r2SCAN with HSE06 band edges predicts that a tin self-interstitial in orthorhombic Ca2SnO4 (#55) (remark: further charges may be stable) has an ε(0/2-) − Ev of 3.88 eV and an Ec − ε(0/2-) of 0.61 eV. r2SCAN+U gives monoclinic CaMnP4O12 (#15) (calculated at 300 K) a lattice contribution to the thermal conductivity along b within one grain of size 100 nm of 1.3 W m⁻¹ K⁻¹ and a c-axis lattice thermal conductivity of a single 100 nm grain of 1.1 W m⁻¹ K⁻¹. HSE gives the chlorine-strontium pair (Cl_O–Sr_Zr) in monoclinic ZrO2 (remark: Cl_O–Sr_Zr(+1) is lower with its parts further apart; the host may rearrange around Sr_Zr(0)) a binding energy for (Cl_O-Sr_Zr)⁺ formed from Cl_O⁺ + Sr_Zr⁰ (> 0 is attractive) of 0.59 eV. DD-RSH-CAM gives a substitutional fluorine impurity at the tellurium site in 2H-WTe2 an ε(+/0) − Ev of 0.45 eV, an Ec − ε(+/0) of 0.75 eV, an ε(0/-) − Ev of 1.19 eV and an Ec − ε(0/-) of 0.01 eV. r²SCAN predicts that monoclinic Zn2Si2As3P (#5) has a single-axis rms displacement u_rms (Zn, 0 K) of 0.046 Å, a single-axis rms displacement u_rms (Si, 0 K) of 0.048 Å, a single-axis rms displacement u_rms (As, 0 K) of 0.040 Å and a single-axis rms displacement u_rms (P, 0 K) of 0.047 Å. r2SCAN + spin-orbit coupling predicts that orthorhombic ZrCo5Ga7 (#44) has a magnetic anisotropy energy density of 0.34 MJ/m³, a magnetocrystalline energy of 0.075 meV per magnetic atom, an anisotropy field Ba of 2.0 T, a magnetic hardness parameter κ of 1.52 and a theoretical maximum energy product of 37 kJ/m³. r2SCAN + spin-orbit coupling gives tetragonal NiPd4Zn3 (#123) a magnetic anisotropy energy density of -0.22 MJ/m³ and a magnetocrystalline energy of -0.15 meV per magnetic atom. r²SCAN gives tetragonal Au2Be (#139) a principal EFG component Vzz at the Au site of 2.14 ×10²¹ V/m², an Au-site field-gradient asymmetry parameter of 0.00, an absolute value of the nuclear quadrupole coupling constant of gold of 28.3 MHz and an Au NQR frequency ν_NQR (highest line) of 14.2 MHz. r²SCAN gives gold-197 Mössbauer spectra of orthorhombic AuInGeS3 (#63) a quadrupole splitting (QS) at the Au site of -4.57 mm/s, a principal EFG component Vzz at the Au site of -43.0 ×10²¹ V/m² and an Au-site field-gradient asymmetry parameter of 0.11. r²SCAN predicts that gold-197 Mössbauer spectra of monoclinic Ca2PdAu (#11) has a quadrupole splitting (QS) at the Au site of 1.78 mm/s, a principal EFG component Vzz at the Au site of 16.0 ×10²¹ V/m² and an Au-site field-gradient asymmetry parameter of 0.55. r²SCAN gives FeB4 (Pnnm) a TC of 18 K, a mean-field ordering temperature of 19 K, a Weiss temperature of 19 K and a width of the magnon spectrum of 80 meV. r²SCAN gives tetragonal MgCdZn2S4 (#121) a m_pol (holes) of 1.4 m₀. r²SCAN gives gold-197 Mössbauer spectra of hexagonal Ca3Au2Pb3 (#189) a quadrupole splitting (QS) at the Au site of 3.44 mm/s, a principal EFG component Vzz at the Au site of 32.4 ×10²¹ V/m² and an Au-site field-gradient asymmetry parameter of 0.00. r2SCAN+U shifted to the HSE06 gap predicts that triclinic AgV2(P2O7)2 (#2) has a direct-transition absorption coefficient α(589 nm) of 4.2 per μm. r2SCAN+rVV10 with HSE06 band edges gives niobium phosphide (001)/strontium titanate (110) (remark: this method failed a lab check: a barrier's change between two metals on one substrate) a Schottky barrier Φn of 0.15 eV. HSE06 + spin-orbit coupling gives holes in orthorhombic Cs2Hg3S4 (#72) (remark: The holes are so heavy that they may hop rather than move in bands, which the calculation assumes) a (S²σ/τ)_max at room temperature of 11 ×10¹⁰ W/(m K² s). GW (G0W0@r2SCAN) predicts that monoclinic Cu(C4H4N2)(SCN) (#4) has a calculated E_gap of 3.33 eV. r²SCAN gives rhombohedral CdGa4As4Se (#160) an rms vibrational amplitude of cadmium in the c direction at 298 K of 0.113 Å, an rms vibrational amplitude of cadmium in a direction perpendicular to c at 298 K of 0.141 Å, an rms vibrational amplitude of gallium in the c direction at 298 K of 0.098 Å, an rms vibrational amplitude of gallium in a direction perpendicular to c at 298 K of 0.097 Å, an rms vibrational amplitude of arsenic in the c direction at 298 K of 0.092 Å and an rms vibrational amplitude of arsenic in a direction perpendicular to c at 298 K of 0.091 Å. r2SCAN+rVV10 gives gold-197 Mössbauer spectra of orthorhombic Na2AuBi (#63) a quadrupole splitting (QS) at the Au site of -3.88 mm/s, a principal EFG component Vzz at the Au site of -33.8 ×10²¹ V/m² and an Au-site field-gradient asymmetry parameter of 0.72. r2SCAN + spin-orbit coupling gives WCoNi4 (C2/m) a magnetic anisotropy energy density of 1.44 MJ/m³, a magnetocrystalline energy of 0.61 meV per magnetic atom, an anisotropy field Ba of 6.7 T, a magnetic hardness parameter κ of 2.51 and a theoretical maximum energy product of 57 kJ/m³. r²SCAN predicts that amorphous Sb37Se51S12 has a static relative permittivity of 22.077. r2SCAN+rVV10 predicts that Cd(0001) on GaN(11−20) (wurtzite structure) (remark: this method failed its lab check) has a Wad (capped at 2γ_metal) of 1.01 J/m2. r2SCAN with HSE06 band edges gives a substitutional molybdenum impurity at the vanadium site in triclinic Ag2VO2(AsO4) (#2) (at the allowed chemical potentials that minimize its formation energy) (remark: further charges may be stable) a defect formation energy E^f for a mid-gap Fermi level of 0.21 eV. r²SCAN predicts that cubic Sr2TcH6 (#225) has an absolute value of the nuclear quadrupole coupling constant of technetium of 46.0 MHz, a Tc NQR frequency ν_NQR (highest line) of 7.66 MHz, a principal EFG component Vzz at the H site of 0.74 ×10²¹ V/m², a H-site field-gradient asymmetry parameter of 0.21, an absolute value of the nuclear quadrupole coupling constant of hydrogen of 0.051 MHz and a H NQR frequency ν_NQR (highest line) of 0.041 MHz. HSE predicts that electrons in TlDyS2 (R-3m) has a (S²σ/τ)_max at room temperature of 14 ×10¹⁰ W/(m K² s), a (S²σ/τ)_max at T = 600 K of 45 ×10¹⁰ W/(m K² s) and a (S²σ/τ)_max at T = 900 K of 86 ×10¹⁰ W/(m K² s). r²SCAN predicts that monoclinic Zr2FeP (#11) has a Weiss temperature of 108 K. r2SCAN+rVV10 with HSE06 band edges gives bismuth iridate (100)/bismuth germanate (100) (remark: this method failed a lab check: a barrier's change between two metals on one substrate) a Schottky barrier Φn of 1.35 eV. r2SCAN + spin-orbit coupling gives conduction-band electrons in trigonal Bi4SnTe7 (#164) (remark: The undoped crystal's own electrons and holes change the coefficient by 10 μV/K or more up to 10¹⁹ per cm³ at 300 K, up to 10²⁰ at 600 K and up to 10²⁰ at 900 K, and the second set's often at heavier doping and lower temperature too. Those values, of which some even have their sign reversed, hang on the gap, and on giving electrons and holes the same relaxation time. r2SCAN usually makes a gap too narrow. HSE06 gives these bands a gap of 0.06 eV) a (S²σ/τ)_max at room temperature of 4.3 ×10¹⁰ W/(m K² s), a (S²σ/τ)_max at T = 600 K of 13 ×10¹⁰ W/(m K² s) and a (S²σ/τ)_max at T = 900 K of 22 ×10¹⁰ W/(m K² s). r²SCAN predicts that the 193Ir Mössbauer spectrum of Ti6IrSe2 (P-62m) has a quadrupole splitting (QS) at the Ir site of 5.67 mm/s, a principal EFG component Vzz at the Ir site of 36.8 ×10²¹ V/m² and an Ir-site field-gradient asymmetry parameter of 0.00. G0W0@PBE gives hexagonal La2O2S (#164) (at the r2SCAN geometry) a calculated E_gap of 4.42 eV. r2SCAN with HSE06 band edges predicts that a substitutional tin impurity at the bismuth site in triclinic BiNbO4 (#2) (Wyckoff 2i, x = 0.22, y = 0.17, z = 0.13, growth conditions giving the defect its lowest formation energy) has a defect formation energy E^f for a mid-gap Fermi level of 0.40 eV. r2SCAN with HSE06 band edges gives a substitutional iron impurity at the scandium site in double perovskite Ca2ScSbO6 (at the allowed chemical potentials that minimize its formation energy) (remark: further charges may be stable) a defect formation energy E^f for a mid-gap Fermi level of 0.09 eV.